Simulation summary

## P1 Ru1 Ti1 (P-62m), 2 GPa
SevenNet-l3i5 (machine-learned potential) results
cell volume per atom: 13.8 Å³/atom

## Zr3Ge3N8 (R3)
DFT (PBE) results
cell volume per atom: 13.8 Å³/atom